HSE06 run on ordered HfSe1.25S0.75, atomically thin sheet finished: calculated band gap = 1.23 eV
PBE run on hexagonal molybdenum mononitride (No. 194), indium replacing molybdenum (In(Mo)) (site 2 of 2), 1 in 16 finished: lattice constant a = 2.869 Å, lattice constant c = 11.57 Å, mean distance from the doped site to its 6 nearest neighbours = 2.367 Å, change in volume per atom = 2.005 %
PBEsol run on tetragonal ordered Ba0.5Sr0.5Bi3 (No. 123), calcium replacing barium (Ca(Ba)), 1 in 4 finished: lattice constant a = 4.993 Å, lattice constant c = 10.10 Å, mean distance from the doped site to its 12 nearest neighbours = 3.477 Å, change in volume per atom = -1.060 %
HSE06@PBE run on Sb2SeS2, sheet finished: calculated band gap = 1.62 eV
PBEsol run on iron rhodium, (110)-oriented slab, about 8 Å thick, with Mg for the outermost Fe finished: density of states within about 0.2 eV of the Fermi level = 0.759 states/eV per atom, spin polarisation near the Fermi level = -11.81 %, largest spin moment on one atom = 3.023 μB
r2SCAN+D3(BJ) run on hexagonal As1 Hg1 K1 (No. 194) finished: calculated gap between filled and empty levels = 0.000 eV
LDA run on tetragonal Al1 Th2 (No. 140) finished: calculated band gap = 0.00 eV; vs measured: band gap 0 eV (C16 (Al2Cu type), a metal, no gap)
PET-OMat-S+D3(BJ) (machine-learned potential) run on trigonal S3 Se1 Ti1 Zr1 (No. 156), chlorine replacing selenium (Cl(Se)), 1 in 4 finished: substitution energy = -1.14 eV
LAK run on rock-salt lead selenide (No. 225), neutral vacant lead site (Va(Pb)), 32-atom cell (remark: doubtful: the moment doesn't fit the electron count, so bands are partly filled on this k-mesh) finished: net spin moment of the cell = 0.711 μB, largest spin moment on one atom = 0.038 μB
optB88-vdW run on rhombohedral ordered In0.5Ga0.5Se (No. 160), atomically thin sheet, 2 layers finished: hole mass (harmonic mean over directions) = 1.821 m_e
PBEsol run on monoclinic Li2 Nb1 O6 Ta1 (No. 5) (remark: doubtful: the cell and its end members may not have kept one structure) finished: energy of mixing from LiNbO3 and LiTaO3 in the C2/m structure = 0.690 meV/atom
LDA run on trigonal ordered In0.25Ga0.75Te (No. 156), tin replacing indium (Sn(In)), 1 in 4 finished: density of states within about 0.4 eV of the Fermi level = 0.109 states/eV per atom